Simulation summary

| Crystal | Symmetry | Functional | Result |
|---|---|---|---|
| C9H23N3Si | P-1, #2 | r2SCAN+rVV10 | electron DOS effective mass 1.1 m₀; electron effective density of states (Nc) at 300 K 3.1e+19 cm⁻³; energy separation to the next conduction band 0.66 eV; hole mass 6.5 m₀; m_dh* 6.5 m₀; N_V (300 K) 4.2e+20 cm⁻³ |
| TaZn8 | I4/mmm, #139 | DFT (r2SCAN) | average partial charge on tantalum by Bader partitioning 0.74 e; average partial charge on zinc by Bader partitioning -0.09 e |